r2SCAN+rVV10 predicts that CuSbSe [Pnma] has a calculated bandgap energy of 0.00 eV.
r²SCAN gives the (101) surface of Hf2Ni2Sn [P42/mnm] (another cut, no spin) a vacuum work function of 3.89 eV.
r2SCAN+rVV10 predicts that GaCsS2-mC16 has a density of 3.67 g/cc, an energy relative to competing phases of 26 meV per atom and a crystal binding energy relative to isolated atoms of 3.75 eV per atom.
r2SCAN's bands fitted to HSE06's (with spin-orbit coupling) predicts that RhGa3Zn2O8 [No. 166] (temperature: 300, bands: hse06, carriers: electrons, doping: 19) has an E_CBM − E_VBM of the bands used (HSE06+SOC) of 3.45 eV.
HSE06 predicts that ScSbTe3 [R3m] has a calculated smallest direct band-gap energy Eg,dir of 1.13 eV.
r²SCAN predicts that Ti2InLiO6 [No. 155] has a density of 4.94 g/cc and a crystal binding energy relative to isolated atoms of 5.76 eV per atom.
r²SCAN predicts that a (11-20) slab of Ti3Sc4O12 [No. 160] has a surface energy of 1.04 J m-2.
r²SCAN predicts that a (013) slab of Nb3CN [No. 70] has a vacuum work function of 3.56 eV.